Calculated properties

HSE06 hybrid DFT predicts that a neutral Hf antisite on the Au site in orthorhombic Hf2ZrRhAu2Al3 in Amm2 (36-atom cell) has a N(E) within ~0.4 eV of EF of 0.420 states/eV per atom.

optB88-vdW predicts that a neutral S antisite on the Se site (site 2 of 7) in trigonal Ti2Pt2SSe7 in P3m1 (36-atom cell) has a N(E) within ~0.4 eV of EF of 0.359 states/eV per atom.